At the DFT (r2SCAN) level, the (101) In₂O₅Sn surface (Pnma) shows a surface energy of 1.16 J/m^2.

According to r2SCAN (on a learned potential's structures, which DFT didn't relax again where its forces were small, with any size correction from that potential's own relaxations), zircon-type LuO₄V (I4₁/amd) has an Em (Cu_i, lowest-barrier path) of 0.12 eV.

According to r2SCAN+rVV10, BiCsO₂ (C2/c) has a mean atomic volume of 23.5 Å^3/atom.

At the DFT (r2SCAN) level, Al₅O₁₂Tl₃ (Ia3̄d) shows a formation energy per atom of -2.32 eV per atom.

At the hybrid DFT (HSE06) level, CaHfN2 (I41/amd) shows a calculated direct gap Eg^dir of 1.07 eV and a calculated Eg (with SOC) of 1.02 eV.

According to DFT (r2SCAN), a H interstitial defect (Hᵢ) in Al₃Au₂Si (Pn3̄m) (remark: sensitive to the k-mesh) has a binding energy (BE) of one additional H atom of -1.10 eV.

At the hybrid DFT (HSE06) level, CaO₃₂SSc₇V₇ (Fmm2) shows a calculated VBM–CBM gap of 4.41 eV.

At the hybrid DFT (HSE06) level, Ra2ZnTeO6 (Fm-3m) shows a net magnetic moment μ of 0.00 Bohr magnetons per atom.

At the DFT (r2SCAN) level, CsN₆O₆Zr₉ (P6̄2m) shows a mass per unit volume of 5.52 g/cm3, a signed distance to the hull of all other phases (positive above) of 63 meV/atom, a cohesive energy Ec of 6.97 eV per atom and a total density of states (TDOS) at EF of 0.17 per eV per atom.

As measured, MnV2O4 (Fd-3m) has a saturation moment per atom of 0.293 μB (spinel, 4 K). At the SCAN level, MnV2O4 (Fd-3m) (remark: the magnetic order is undecided) shows a net magnetic moment μ of 0.43 Bohr magnetons per atom.

According to DFT (r2SCAN), C₃GeSi₂ (Cmc2₁) has a shear modulus G of 188 GPa and a Young modulus of 437 GPa.

At the r2SCAN+rVV10 level, Cl₃KPb (Pnma) shows a signed distance to the hull of all other phases (positive above) of 33 meV/atom.